DFT results

According to DFT-r2SCAN, TlH$_6$As$_3$O$_{11}$ (C2/m) has a hull distance of 0.0 meV per atom, a cohesive energy of 3.83 eV atom⁻¹, a volumetric mass density of 4.06 g cm⁻³ and a SOC-corrected formation energy of -1.160 eV atom⁻¹.
At the r²SCAN+U level, Cu$_9$O$_{20}$P$_4$H$_2$ (P$\bar{1}$) shows an oxygen 2p occupation number per atom of 5.1 and a barycentre of the filled part of the O 2p band referenced to the valence band edge E$_v$ of -3.50 eV.
At the DFT-r2SCAN level, Ca$_2$SO$_6$H$_2$ (C2/c) shows an average Bader charge of Ca of 1.65 e, an average Bader charge of H of 0.58 e, an average Bader charge of S of 4.09 e and an average Bader charge of O of -1.43 e.
According to DFT-r2SCAN, intermetallic ThIr$_2$ (Fd$\bar{3}$m) has a small-sphere absorption in water over the 400–700 nm range of 11 μm²/μm³ and a small-sphere absorption in water over the 700–1350 nm range of 3.4 μm²/μm³.